Task: estimate the PBEsol result for a single Co adatom on Ti(0001) under 1.5% of biaxial tension (remark: the adatom is metastable, as it's lower once it enters or rearranges the surface; functionals disagree on its spin).
Answer: exchange-reaction energy with a surface atom -0.220 eV

Q: What does r2SCAN+rVV10 give for a single Co adatom on Ag(100)?
A: The exchange-reaction energy with a surface atom is -0.247 eV.